Compound	Space group	System	Method	Remark	Result
Er2O2Se	No. 164	-	r²SCAN	4f moments left out	magnetic moment 0.00 μB/atom
HfTiCu	No. 129	(001) facet	r²SCAN	on the Ti side of (001), next to Ti	energy of H2O's fragments side by side in r2SCAN -2.91 eV
A15 Nb3Pt	No. 223	(211) facet	r²SCAN	-	work function 4.00 eV
LiGeSbO5	No. 9	(010) facet	r2SCAN+rVV10	-	surface energy 2.09 J/m2